Simulation summary

CoNi₂Ge (P4/mmm), same cell size and shape as CoNi₂Sn by r2SCAN meta-GGA → total magnetic moment per atom 0.66 Bohr magnetons per atom